Simulation summary

compound	system	functional	remark	result
6-layer WSe₂ in AbA CaC BcB CaC AbA BcB stacking	site order: bottom to top, uppercase = anion	optB86b-vdW	not checked against measurements	lattice constant (fixed at the lone layer's) 3.297 Å; electrostatic potential step (vacuum above minus below) -50.9 mV; out-of-plane 2D polarization (positive upward) -0.451 pC/m
bilayer of PtSSe (Se-Pt-S from the bottom) on PtSSe (S-Pt-Se from the bottom) sliding from AbC AcB to AbC BaC stacking	site order: bottom to top, uppercase = anion	rev-vdW-DF2	not checked against measurements	lattice constant (fixed at the lone layer's) 3.628 Å; change in the electrostatic potential step (vacuum above minus below) -167.8 mV; switchable 2D polarization (half the magnitude of the change in the vertical dipole per area) 0.743 pC/m; 2D elastic constant C11 of one layer 76.7 N/m; 2D elastic constant C12 of one layer 20.9 N/m